Computed values

## Hf2Zr2Pd (space group C2/m, no. 12)
r²SCAN results
Bader partial charge averaged over Hf sites: 0.25 e
Bader partial charge averaged over Zr sites: 0.60 e
Bader partial charge averaged over Pd sites: -1.71 e

## inverse spinel Mg2SnO4 (space group Imma)
r²SCAN results
Bader partial charge averaged over Mg sites: 1.75 e
Bader partial charge averaged over Sn sites: 2.52 e
Bader partial charge averaged over O sites: -1.50 e